Computed values

gaseous TaFCl3⁺, singlet, cation of: trichlorofluorotantalum by ωB97X-D3(BJ) → ZPE correction 0.182 eV, lowest vibrational frequency in the harmonic approximation 122 cm^-1, harmonic wavenumber of the highest-frequency mode 772 cm^-1
gaseous TaF5(PMe3)⁻, doublet, anion of: pentafluoro(trimethylphosphine)tantalum by ωB97X-D3(BJ) → ZPE correction 3.380 eV